{"formula": "oxygen vacancy in amorphous Ga–Zn–O (Ga:Zn = 2:1)", "case": "168-atom supercell, sample 3", "xc": "HSE06 hybrid DFT", "remark": "a learned potential made the glass; not checked against measurements", "migration energy for long-range transport measured from the global-minimum site, charge state +2 [eV]": 1.82}
{"formula": "interstitial hydrogen in amorphous InGaZnO4", "case": "168-atom supercell, sample 3", "xc": "DD-PBE0", "remark": "a learned potential made the glass; the activation energy is too high, to judge by measurements", "migration energy for long-range transport measured from the global-minimum site, charge state +1 [eV]": 1.71}
{"formula": "H_i in a-In-Ga-O (In:Ga = 3:1)", "case": "sample-averaged", "xc": "DD-PBE0", "remark": "a learned potential made the glass; the activation energy is too high, to judge by measurements", "migration energy for long-range transport measured from the global-minimum site, charge state +1 [eV]": 1.31}
{"formula": "hydrogen interstitial (H_i) in a-In-Ga-Zn-O with In:Ga:Zn = 3:1:1", "case": "168-atom supercell, sample 5", "xc": "DD-PBE0", "remark": "a learned potential made the glass; the activation energy is too high, to judge by measurements; the highest saddle's energy is only estimated", "migration energy for long-range transport measured from the global-minimum site, charge state +1 [eV]": 1.35}
{"formula": "interstitial H in amorphous In-Zn oxide (In:Zn = 1:1)", "case": "162-atom sample no. 1", "xc": "HSE06 hybrid DFT", "remark": "a learned potential made the glass; the activation energy is too high, to judge by measurements", "migration energy for long-range transport measured from the global-minimum site, charge state +1 [eV]": 1.20}
{"formula": "oxygen vacancy in amorphous In–Zn–O (In:Zn = 1:3)", "case": "153-atom supercell, sample 2", "xc": "r2SCAN meta-GGA", "remark": "a learned potential made the glass; not checked against measurements", "migration energy for long-range transport measured from the global-minimum site, charge state +2 [eV]": 1.44}
{"formula": "hydrogen interstitial (H_i) in a-In-Ga-Zn-O with In:Ga:Zn = 5:1:6", "case": "162-atom supercell, sample 4", "xc": "HSE06 (relaxed in HSE06)", "remark": "a learned potential made the glass; the activation energy is too high, to judge by measurements", "migration energy for long-range transport measured from the global-minimum site, charge state +1 [eV]": 1.06}
{"formula": "O vacancy in amorphous In–Ga–Zn–O with a cation ratio In:Ga:Zn of 1:4:1", "case": "174-atom supercell, sample 2", "xc": "HISS", "remark": "a learned potential made the glass; not checked against measurements", "migration energy for long-range transport measured from the global-minimum site, charge state +2 [eV]": 1.51}